non-crystalline In–Ga–Zn oxide with [In]:[Ga]:[Zn] = 1:3:6, O atom (neighbours Ga at 1.85 Å (which has 4 O), Ga at 1.86 Å (3 O), Zn at 2.07 Å (5 O); 3.06 Å from the defect) at an O vacancy (charge +1; the missing O was bonded to 2 Ga and 1 Zn; nearest metals Ga at 1.1 Å, Ga at 2.1 Å, Zn at 2.4 Å, Zn at 3.1 Å and Zn at 3.6 Å) / r2SCAN (remark: not checked against measurements; a learned potential made the glass; this form is never the stable one in HSE06) / isotropic ¹⁷O hyperfine coupling -35.3 MHz / principal ¹⁷O hyperfine value (smallest in size) -18.9 MHz / principal ¹⁷O hyperfine value (middle in size) -19.5 MHz / principal ¹⁷O hyperfine value (largest in size) -67.6 MHz